Task: estimate the DD-r²SCAN result for the (H_i + Mg_Hf) complex in HfZrO4 (HZO) (Pc, #7) (total magnetic moment 0 μB for q = +1 and 1 μB for q = 0) (remark: one charge is never the lowest (negative U); one vibration describes it poorly; the host also self-traps holes; from an extrapolated curve; such barriers missed their lab check, and real ones can be far lower).
Answer: Marcus barrier for valence-band hole capture by the 0 charge state 0.29 eV

Task: estimate the DD-r²SCAN result for the (Va_Si + Ge_Si) complex in 4H-silicon carbide (P6_3mc, #186) (kk configuration on Si sites, total magnetic moment 2 μ_B for q = -2 and 1 μ_B for q = -3) (remark: the spin is unsure; the pair isn't bound at some charges; the carrier changes its orbital on the way; such barriers missed their lab check, and real ones can be far lower).
Answer: Marcus electron-capture barrier, q = -2 0.05 eV

Task: estimate the HISS result for the (N_i + Ti_Hf) complex in monoclinic hafnium oxide (overall spin moment 0 μB when the defect charge is -1, 1 μB when it is -2, metastable arrangement when it is -1) (remark: one charge is never the lowest (negative U); the host also self-traps holes; such barriers missed their lab check, and real ones can be far lower).
Answer: Marcus barrier for valence-band hole capture by the -2 charge state 2.49 eV

Task: estimate the HSE06 result for a Ge_Zn center in zinc-blende ZnS (total magnetic moment 1 μB for q = +1 and 0 μB for q = 0) (remark: such barriers missed their lab check, and real ones can be far lower).
Answer: Marcus electron-capture barrier, q = +1 0.44 eV, ΔE_b for hole capture, q = 0 (classical, from potential energy curves along the configuration coordinate) 0.73 eV and Marcus barrier for valence-band hole capture by the 0 charge state 0.45 eV